At the r²SCAN+SOC level, a neutral Y monovacancy in rhombohedral YScAsSe [R3m] (52-atom simulation cell) shows an electronic DOS in a window of about ±0.4 eV centered on the Fermi energy of 0.406 states/eV per atom.

According to r²SCAN+SOC, Zn substituting for Al in B2 CoAl [Pm-3m] (1 in 16) has an electronic DOS in a window of about ±0.4 eV centered on the Fermi energy of 0.379 states/eV per atom.

According to r²SCAN+rVV10, a neutral Ce monovacancy (21-fold site) in tetragonal CeNiB₄ [I4/mmm] (24-atom simulation cell) has an electronic DOS in a window of about ±0.4 eV centered on the Fermi energy of 0.906 states/eV per atom.

According to r2SCAN meta-GGA, orthorhombic Mg₄La₄BiSb₃O₂ [Amm2] has an electronic DOS in a window of about ±0.4 eV centered on the Fermi energy of 0.438 states/eV per atom and a Mg₂La₂Sb₂O–Mg₂La₂Bi₂O mixing energy (I4/mmm endmembers as reference) of 1.104 meV/atom.

At the HSE12s level, a neutral In monovacancy (next to 2 N) in monoclinic In₂Ga₂N₃As [Cm] (32-atom simulation cell) shows an electronic DOS in a window of about ±0.4 eV centered on the Fermi energy of 0.030 states/eV per atom.

According to TM, a neutral Al-on-Nb antisite (15-fold site) in Nb3AlC [Cmcm] (30-atom cell) has an electronic DOS in a window of about ±0.4 eV centered on the Fermi energy of 0.472 states/eV per atom.

At the WC level, substitutional Pt on the Al site in B2 iron monoaluminide (sublattice concentration 1/16) shows an electronic DOS in a window of about ±0.4 eV centered on the Fermi energy of 1.183 states/eV per atom, a near-E_F spin polarization of -48.22 % and a max. atomic spin moment m_s of 0.786 μB.

According to r²SCAN+rVV10, trigonal Ti₅Ni₇ [P3̄m1] has an electronic DOS in a window of about ±0.4 eV centered on the Fermi energy of 1.173 states/eV per atom.

According to r2SCAN meta-GGA, substitutional Pd on the Ir site in tetragonal BaIrSnGe [P4/nmm] (sublattice concentration 1/8) has an electronic DOS in a window of about ±0.4 eV centered on the Fermi energy of 0.450 states/eV per atom.

At the DFT (PBEsol) level, monoclinic YSc₃Si₆Ge₆ [Cm] shows an electronic DOS in a window of about ±0.4 eV centered on the Fermi energy of 0.356 states/eV per atom, a Voigt–Reuss–Hill shear modulus of 62.18 GPa, an aggregate Young's modulus Y (VRH) of 152.5 GPa, an ω_max(Γ) of the simulation cell of 410.9 1/cm, an Y₂Si₃Ge₃–Sc₂Si₃Ge₃ mixing energy (C2/m endmembers as reference) of 9.413 meV/atom and a VRH Poisson's ratio of 0.227.

According to DFT (PBEsol), cubic TaNb₃Fe₄Co₄Ga₄ [P4̄3m] has an electronic DOS in a window of about ±0.4 eV centered on the Fermi energy of 0.647 states/eV per atom, a near-E_F spin polarization of 49.73 %, a max. atomic spin moment m_s of 0.571 μB, a magnetocrystalline anisotropy per atom (positive favours an easy axis over an easy plane) of 0.000 meV/atom, a magnetocrystalline anisotropy constant K (K > 0 for an easy axis) of 0.000 MJ/m³ and a local orbital moment on the most magnetic species of 0.014 μB.

According to r2SCAN meta-GGA, substitutional Au on the Ni site in cubic Ni₄AgIn [F4̄3m] (sublattice concentration 1/16) (remark: not the ground state; doubtful) has an electronic DOS in a window of about ±0.4 eV centered on the Fermi energy of 0.977 states/eV per atom.

At the r2SCAN meta-GGA level, cubic TiMo₂ [Fd3̄m] shows an electronic DOS in a window of about ±0.4 eV centered on the Fermi energy of 0.615 states/eV per atom.

At the AM05 level, substitutional La on the Sc site (14-fold site) in orthorhombic Sc₃CAs [Cmcm] (La doping level: 8.33%) shows an electronic DOS in a window of about ±0.4 eV centered on the Fermi energy of 0.798 states/eV per atom.

At the r2SCAN meta-GGA level, hexagonal Ta₄GaC₃ [P6₃/mmc] shows an electronic DOS in a window of about ±0.4 eV centered on the Fermi energy of 0.293 states/eV per atom.

At the optPBE-vdW level, monoclinic Pd₈AgZn₂ [C2/m] shows an electronic DOS in a window of about ±0.4 eV centered on the Fermi energy of 0.807 states/eV per atom.

At the DFT (PBEsol) level, a neutral Sn monovacancy in tetragonal SrPd₂GaSn [P4/nmm] (30-atom simulation cell) shows an electronic DOS in a window of about ±0.4 eV centered on the Fermi energy of 0.535 states/eV per atom.

At the optB88-vdW level, trigonal Zr₃Pt₂AuAl₃ [P31m] shows an electronic DOS in a window of about ±0.4 eV centered on the Fermi energy of 0.548 states/eV per atom.

According to DFT-LDA, tetragonal CaAuAl [P4/nmm] has an electronic DOS in a window of about ±0.4 eV centered on the Fermi energy of 0.471 states/eV per atom.

According to r²SCAN+rVV10, a neutral Al monovacancy (next to 5 Al, 8 Fe and 1 Ta) in tetragonal TaFe₄Al₃ [P4/mmm] (32-atom simulation cell) has an electronic DOS in a window of about ±0.4 eV centered on the Fermi energy of 0.701 states/eV per atom, a near-E_F spin polarization of -26.37 % and a max. atomic spin moment m_s of 2.702 μB.

According to OFR2, monoclinic BaIrPtS₂O₄ [C2] has an electronic DOS in a window of about ±0.4 eV centered on the Fermi energy of 0.535 states/eV per atom, a near-E_F spin polarization of -8.66 % and a max. atomic spin moment m_s of 0.974 μB.

At the DFT (PBEsol) level, AlB2-type molybdenum diboride shows an electronic DOS in a window of about ±0.4 eV centered on the Fermi energy of 0.492 states/eV per atom.

At the MS0 level, Sc substituting for Mo (site 2 of 2) in WTiMo2S8 [Pmm2] (1 in 4) shows an electronic DOS in a window of about ±0.4 eV centered on the Fermi energy of 0.232 states/eV per atom.

At the DFT (PBEsol) level, substitutional Cd on the Ga site in trigonal Sc₃RuGa₂Al₃ [P31m] (sublattice concentration 1/6) shows an electronic DOS in a window of about ±0.4 eV centered on the Fermi energy of 0.607 states/eV per atom.